According to vdW-DF-C09, SrRuO3 (I4/mcm) (+2.4% biaxial strain in the (100) plane) has a density of electronic states g(E) within roughly 0.2 eV on either side of the Fermi level of 0.577 states/eV per atom, a spin polarization P close to the Fermi level of -15.01 % and a maximum spin magnetic moment on a single atom of 1.091 Bohr magnetons. Measurements on unstrained SrRuO3 (perovskite, Pnma) find an ordered moment of 1.4 μB (for Ru, neutron diffraction).